Simulation summary

rev-vdW-DF2 run on α-cristobalite SiO2(101) surface with 4.9 single silanol groups per nm², band of the Si-O stretch of OH bonded to Hf and Si (one mode per cell) at the reacting site before the step O-HfCl3* + tBuOH → O-HfCl2(OtBu)* + HCl (earlier: HfCl4 binds at O-H and loses Cl as HCl), cell area 1.6 nm² finished: average length of the stretching bonds = 1.688 Å